DFT results

## intermetallic WCrFe in Imma
r²SCAN results
electronic DOS in a window of about ±0.4 eV centered on the Fermi energy: 1.087 states/eV per atom

## Nb7Pt in R-3m, Au substituting for Pt, 1 in 4
HSE results
substitutional energy: 1.6 eV